Calculated properties

## ULMOF-2 (C14H8Li2O4)
r2SCAN+rVV10 results
C44: 10.1 GPa
C55: 14.4 GPa
C66: 8.4 GPa
C15: -38.2 GPa
C25: -3.8 GPa
C35: -6.0 GPa

## IrSrO4 in Pbcm
r2SCAN results
C44: 62.5 GPa
C55: 63.3 GPa
C66: 32.4 GPa